Calculated properties

Pt4Sb in I4/m; LAK; computed band gap 0.00 eV
MnReRh4Al6 in I4/mmm; DFT (LDA); net moment 0.24 μB per atom